Calculated properties

- RbNaNpBr6 in P-31c: r2SCAN+U width of the fully spin-polarized energy window below the VBM 0.24 eV, absolute difference between majority- and minority-spin CBM energies 0.80 eV
- Zn3AgLa3 in Imm2: r2SCAN avg. Bader charge (La) 1.13 e, avg. Bader charge (Ag) -0.92 e, avg. Bader charge (Zn) -0.83 e
- SnIrRuSc in F-43m: r2SCAN absorption cross section per particle volume (C_abs/V) for a small sphere immersed in water, 400 to 700 nm 10 μm²/μm³, absorption cross section per particle volume (C_abs/V) for a small sphere immersed in water, 700 to 1350 nm 2.9 μm²/μm³
- BaThBr6 in Pmma: r2SCAN+rVV10 5p-projected electron count per Ba site in the occupied bands 6.0, centre of gravity of the occupied Ba 5p states with respect to the top of the valence band -11.45 eV, 6d-projected electron count per Th site in the occupied bands 2.1, 5f-projected electron count per Th site in the occupied bands 0.6, centre of gravity of the occupied Th 5f states with respect to the top of the valence band -1.67 eV, 4p-projected electron count per Br site in the occupied bands 5.4
- PdCo2 in I4/mmm: r2SCAN average imaginary part of the interband relative permittivity (800–2500 nm) 42
- SrZrN2 in R-3m: r2SCAN in-plane (ab) electron effective mass 0.30 mₑ, conduction-band effective mass along c 0.28 mₑ
- AlAg3Ba3 in C2/m: r2SCAN avg. Bader vol. (Ba) 33.2 Å3, avg. Bader vol. (Ag) 37.5 Å3, avg. Bader vol. (Al) 21.3 Å3
- MoMgSc2 in Pmmm: r2SCAN unsigned quadrupole coupling constant (QCC) of Mg 3.30 MHz, max. NQR freq. (Mg) 0.973 MHz, electric field gradient Vzz at Mo 7.90 ×10²¹ V/m², quadrupole asymmetry parameter for molybdenum 0.08, unsigned quadrupole coupling constant (QCC) of Mo 4.20 MHz, max. NQR freq. (Mo) 1.26 MHz
- Rh2TiY2 in C2/c: r2SCAN avg. Bader charge (Y) 1.56 e, avg. Bader charge (Ti) 0.84 e, avg. Bader charge (Rh) -1.98 e
- FeMg2Na3O6 in C2/m: r2SCAN+U shifted to the HSE06 gap n∞ 2.19, clamped-ion dielectric permittivity ε(∞) 4.79, real part of the complex refractive index at 589 nm 2.45, static electronic birefringence 0.187, birefringence at 589 nm 0.294, optical absorption edge at 1 μm⁻¹ (direct transitions only) 2.79 eV
- C5H14AsF3O2P2 in P-1: r2SCAN+rVV10 2p-projected electron count per F site in the occupied bands 5.6, centre of gravity of the occupied F 2p states with respect to the top of the valence band -3.83 eV
- Mg2Ca2Sr in P4/mbm: r2SCAN enthalpy of formation 0.0 eV atom⁻¹
- Sn2ZnAuSr in I-4m2, 119Sn Mössbauer resonance: r2SCAN Sn Mössbauer isomer shift with respect to CaSnO3 or SnO2 1.88 mm/s, Mössbauer quadrupole splitting of tin -0.54 mm/s, electric field gradient Vzz at Sn 6.33 ×10²¹ V/m², quadrupole asymmetry parameter for tin 0.46
- In2S3 in C2/m: r2SCAN+rVV10 CBM effective mass 0.22 mₑ
- AgPdZr in I4mm: r2SCAN stiffness coefficient c11 181 GPa, stiffness coefficient c12 143 GPa, stiffness coefficient c13 101 GPa, stiffness coefficient c33 234 GPa, stiffness coefficient c44 58.3 GPa, stiffness coefficient c66 96.0 GPa
- Li3HF2 in P3m1: r2SCAN enthalpy of formation -2.2 eV atom⁻¹